Computed values

hafnium iron copper phosphide Hf₄FeCuP₂ (space group Pm), +3% uniaxial strain parallel to [001] | r²SCAN | average volume per atom 16.4 Å3/atom
Pb₄PSbBr₂ (space group P2/m) | GGA-PBEsol | average volume per atom 30.5 Å3/atom